Crystal & Space group & Functional & Mean spacing of the layers [Å] \\
\hline
HfS$_4$Ti & P2/m & PBE+D3(BJ) & 5.636 \\
Br$_3$ClMg$_2$ & P2/m & PBE+D3(BJ) & 6.216 \\
CoC2N2S2 & C2/m & rev-vdW-DF2 & 5.663 \\
As$_3$Br$_3$Sb$_4$ & C2/m & PBE+D3(BJ) & 9.386 \\
InSbSe$_3$ & C2/m & r²SCAN+D3(BJ) & 9.520 \\
MoSTe & Cm & PBE+D3(BJ) & 6.647 \\
CrCl3 & C2/m & rev-vdW-DF2 & 5.734 \\
In4TeSeS2 & Cm & r²SCAN+D3(BJ) & 8.569 \\